Q: What does DFT-PBEsol give for IrPt in #221?
A: The calculated E<sub>g</sub> is 0.00 eV.

Q: What does GLLB-SC give for Sr<sub>2</sub>PtSe in #123?
A: The calculated E<sub>g</sub> is 3.04 eV.